{"formula": "amorphous Si₃N₄ with 4.3×10¹⁴ cm⁻² NH₂ and 4.3×10¹⁴ cm⁻² NH", "case": "reaction N-H* + Mo(C6H6)2 → N-Mo(C6H6)(C6H6·H)*, surface cell area 1.16 nm²", "xc": "HSE06-D3(BJ)//r²SCAN+rVV10", "remark": "not checked against measurements; a structure isn't fully relaxed; its edge-sharing tetrahedra may be unusually reactive; one patch of a glass that a learned potential made; the slab has a lower form", "reaction energy with the products still adsorbed, referenced to the separated reactants [eV]": 0.25}
{"formula": "surface reaction RuO₃(OH)_ads → RuO₃_ads + OH_ads over Ru(10-15)", "xc": "r²SCAN+rVV10//rev-vdW-DF2", "remark": "this method puts whole depositions too far uphill", "reaction energy at infinite separation of the adsorbed species [eV]": -0.67}
{"formula": "amorphous HfO₂ surface with an OH density of 6.7 nm⁻²", "case": "reaction C3H7Cl2Si* + H2O → C3H8Cl2OSi + H* at a full inhibitor layer of trichloro(propyl)silane (bound by Si(nPr)Cl3 + H* → SiC3H7Cl2* + HCl; 2.5 per nm²), surface cell area 1.19 nm²", "xc": "HSE06-D3(BJ)//r²SCAN+rVV10", "remark": "r2SCAN+rVV10 missed its lab check on layers' densities and losses; one patch of a glass that a learned potential made; other bonds change too", "reaction energy with the products still adsorbed, referenced to the separated reactants [eV]": 0.60, "energy of the separated products relative to the separated reactants [eV]": 1.12, "desorption energy of the gaseous by-product [eV]": 0.52}
{"formula": "the reaction Mo((CH3)3CN)2(N(CH3)2)2* → Mo((CH3)3CN)(N(CH3)2)2* + (CH3)3CN* on Si-terminated Mo3Si(110)", "xc": "rev-vdW-DF2", "remark": "this method puts whole depositions too far uphill", "reaction energy at infinite separation of the adsorbed species [eV]": -0.78}
{"formula": "Br₂* dissociation into 2 Br* on the Si-terminated (112) surface of tetragonal MoSi₂", "xc": "optB88-vdW//rev-vdW-DF2", "remark": "not checked against measurements", "reaction energy at infinite separation of the adsorbed species [eV]": -2.59}
{"formula": "AlN(0001), with NH2 on three in four of the top Al atoms and NH3 on the rest, carrying the product of N-H* + MoO2Cl2 → N-MoO2Cl* + HCl", "case": "reaction MoO2Cl* + H2 → MoHO2* + HCl, 1.00 nm² cell", "xc": "ωB97M-V//r²SCAN+rVV10", "remark": "not checked against measurements; the adsorbed by-product has given its proton to another atom; the polar slab has an unscreened field; the precursor's own reaction is doubtful; the reference surface relaxed to a lower form", "reaction energy with the products still adsorbed, referenced to the separated reactants [eV]": 1.19, "desorption energy of the gaseous by-product [eV]": 0.42}
{"formula": "reaction Rh(MeCp)(chd)* → Rh(cyclo[CH2CHCHCHCHCH])(MeCp)* + H* on Rh(211)", "case": "chd: 1,3-cyclohexadiene", "xc": "RPBE//rev-vdW-DF2", "remark": "this method puts whole depositions too far uphill; a bond is so stretched that an adsorbate may be little more than its pieces", "reaction energy at infinite separation of the adsorbed species [eV]": -2.09}
{"formula": "CH₂CHCHCH₂(a) → CH₂CHCHCH(a) + H(a) on the Mo(110) facet", "xc": "rev-vdW-DF2", "remark": "not checked against measurements", "reaction energy at infinite separation of the adsorbed species [eV]": -0.43}
{"formula": "monoclinic ZrO₂(-111), hydroxylated (4.5 bridging OH per nm²)", "case": "reaction O-H* + Ru(tmm)(CO)3 → O-Ru(CO)3(tmm·H)* (Ru(tmm)(CO)3 = tricarbonyl(trimethylenemethane)ruthenium) at a full inhibitor layer of aniline (bound by aniline + OH* → C6H6N* + H2O; 2.3 per nm²), surface cell area 1.33 nm²", "xc": "ωB97M-V//r²SCAN+rVV10", "remark": "not checked against measurements", "reaction energy with the products still adsorbed, referenced to the separated reactants [eV]": 0.12}
{"formula": "ligand dissociation AlH₂(N(CH₃)₂)* → AlH₂* + N(CH₃)₂* on the Al/Sc-terminated (111) facet of Al₃Sc", "xc": "r²SCAN+rVV10//rev-vdW-DF2", "remark": "this method puts whole depositions too far uphill", "reaction energy at infinite separation of the adsorbed species [eV]": 0.29}
{"formula": "SiH₂Cl(ads) → SiHCl(ads) + H(ads) on Si-terminated RhSi(011) (MnP type, axes b < a < c)", "xc": "RPBE//rev-vdW-DF2", "remark": "not checked against measurements", "reaction energy at infinite separation of the adsorbed species [eV]": -0.14}
{"formula": "bare W(110)", "case": "reaction Hhfac → hfac* + H* (by O-H scission; Hhfac = hexafluoroacetylacetone (enol)), 1.13 nm² cell", "xc": "optB88-vdW//r²SCAN+rVV10", "remark": "not checked against measurements", "ΔE_rxn (separated reactants → adsorbed products, surface annealed) [eV]": -4.46}
{"formula": "reaction SiH4* + Cl* → SiH3* + HCl* on Ni/Si-terminated NiSi(010) (axes b < a < c)", "xc": "RPBE//rev-vdW-DF2", "remark": "not checked against measurements; a pose with a barely broken bond is lower", "reaction energy at infinite separation of the adsorbed species [eV]": 0.93}
{"formula": "amorphous RuO₂ film on Ru(0001) bearing 3.8 OH/nm² (model of the native oxide on Ru)", "case": "reaction MoOF4 → MoOF3* + F*, surface cell area 1.57 nm²", "xc": "RPBE//r²SCAN+rVV10", "remark": "not checked against measurements; its electronic state is in doubt; one patch of a glass that a learned potential made", "reaction energy with the products still adsorbed, referenced to the separated reactants [eV]": 0.52}
{"formula": "α-cristobalite SiO₂(101) with a single-silanol surface concentration of 4.9 × 10¹⁴ cm⁻²", "case": "reaction O-SiH2I* + H → O-SiH2* + HI (ligand's removal by a hydrogen atom; following O-H* + SiH2I2 → O-SiH2I* + HI; the grafted Si is bonded to one O of the surface), cell area 1.63 nm²", "xc": "RPBE//r²SCAN+rVV10", "remark": "not checked against measurements", "energy of the separated products relative to the separated reactants [eV]": 0.03}
{"formula": "Si(110), with one H on each top Si atom", "case": "etch step (*Si)SiF3 + HF(g) + NH3(g) → *SiH + NH3(g) + SiF4(g) (HF breaking the last Si-Si back bond, with NH3 as the proton's relay; once the site has reacted with 2 HF), 1.25 nm² cell", "xc": "r²SCAN+rVV10", "remark": "not checked against measurements; may include the relief of strain in an etched pit", "energy of the separated products relative to the separated reactants [eV]": -2.60, "ΔE (separated reactants → adsorbed products) [eV]": -3.00, "E(both gaseous products desorbed) − E(both adsorbed) [eV]": 0.41}
{"formula": "I atom transfer from adsorbed SiBrI₂ to the Si-terminated (112) surface of tetragonal WSi₂, leaving SiBrI*", "xc": "rev-vdW-DF2", "remark": "not checked against measurements", "reaction energy at infinite separation of the adsorbed species [eV]": -0.50}
{"formula": "clean (0001) surface of cobalt", "case": "reaction Ru(tmm)(CO)3 → C7H5O3Ru* + H* (by C-H scission; Ru(tmm)(CO)3 = tricarbonyl(trimethylenemethane)ruthenium) at a full inhibitor layer of acetic acid (bound by AcOH → C2H3O2* + ½ H2; 6.8 per nm²), surface cell area 1.47 nm²", "xc": "r²SCAN+rVV10", "remark": "not checked against measurements; the inhibitors move aside, over an unknown barrier", "reaction energy with the products still adsorbed, referenced to the separated reactants [eV]": 2.14}
{"formula": "Cu–I bond cleavage in adsorbed CuI, leaving Cu* and I*, on θ-CuAl₂(001) with Al termination", "xc": "rev-vdW-DF2", "remark": "this method puts whole depositions too far uphill; the surface itself rearranges", "reaction energy at infinite separation of the adsorbed species [eV]": 0.22}
{"formula": "bare TiN(100) surface", "case": "reaction Et2S → C4H9S* + H* (by C-H scission, with the H going to the surface's N; Et2S = diethyl sulfide), surface cell area 1.16 nm²", "xc": "rev-vdW-DF2//r²SCAN+rVV10", "remark": "not checked against measurements", "reaction energy with the products still adsorbed, referenced to the separated reactants [eV]": 0.20}
{"formula": "reaction SiCl₃I(a) → SiCl₃(a) + I(a) on PtSi(011), Si termination, b < a < c axis convention", "xc": "rev-vdW-DF2", "remark": "not checked against measurements", "reaction energy at infinite separation of the adsorbed species [eV]": -1.61}
{"formula": "the reaction MoO2(NH3)Cl* → MoO2Cl* + NH3* on Mo/N-terminated β-Mo2N(001)", "xc": "RPBE//rev-vdW-DF2", "remark": "this method puts whole depositions too far uphill; the program warned about an electronic state", "reaction energy at infinite separation of the adsorbed species [eV]": -0.02}
{"formula": "amorphous TiO2 with 4.1 OH per nm²", "case": "reaction O-H* + MoO2(acac)2 → O-MoO2(acac)* + Hacac (MoO2(acac)2 = bis(acetylacetonato)dioxomolybdenum), 1.46 nm² cell", "xc": "HSE06-D3(BJ)//r²SCAN+rVV10", "remark": "not checked against measurements; one patch of a glass that a learned potential made", "reaction energy with the products still adsorbed, referenced to the separated reactants [eV]": -1.78, "energy of the separated products relative to the separated reactants [eV]": -1.02, "net reaction energy with reactants and products at infinite separation and the surface annealed [eV]": -1.48, "desorption energy of the gaseous by-product [eV]": 0.77}
{"formula": "Si(CH3)2* → SiCH3* + CH3* on Ni(111)", "xc": "optB88-vdW//rev-vdW-DF2", "remark": "not checked against measurements", "reaction energy at infinite separation of the adsorbed species [eV]": -0.02}